Lead incorporated on the yttrium sublattice in ordered YAs0.5Sb0.5 [R-3m, no. 166] (1 in 14) was studied in HSE06, where its D(E) averaged from about 0.4 eV below to about 0.4 eV above E_F equals 0.173 states/eV per atom.
Within ωB97X, a neutral titanium vacancy defect (site 2 of 2) in TiSi2C3 [Cm, no. 8] (48-atom cell) is found to have a calculated width of the largest electronic gap close to E_F of 5.773 eV and a calculated HOMO-LUMO gap of 5.773 eV.
Within PBEsol+DMFT, platinum incorporated on the palladium sublattice in a sheet of palladium tetrafluoride (1 in 4) is found to have a long-time d-shell moment in the paramagnet (maximum over sites) of 0.049 μB and a largest instantaneous d-shell moment m_inst of 1.063 μB.
An ultrathin sheet of Hf2TaS3Te3 [Cm, no. 8] (2 layers) was studied in r²SCAN+rVV10 (remark: doubtful), where its WF equals 4.72 eV.
LaGa2SiGe [P3m1] was studied in r2SCAN, where its atomic volume equals 22.3 Å³/atom.
Within r2SCAN, TiNb2Ru3 [P4/mmm, no. 123] is found to have an a-axis length of 3.065 Å, a length of lattice vector c of 9.767 Å, a mass density of 9.719 g cm⁻³, an average distance from each atom to its closest neighbor of 2.693 Å and a separation of the closest pair of atoms of 2.643 Å.
the TaWSi4(101) surface [P4/mmm, no. 123] (12.0 Å film) was studied in r²SCAN+SOC, where its WF equals 5.04 eV.
Within r2SCAN, sulfur incorporated on the nitrogen sublattice (site 2 of 2) in Al8C3N4 [R-3m, no. 166] (1 in 12) is found to have an a-axis length of 3.240 Å, a length of lattice vector c of 56.01 Å, an avg. dopant–NN distance (4 neighbors) of 2.284 Å and a volume change per atom of 2.879 %.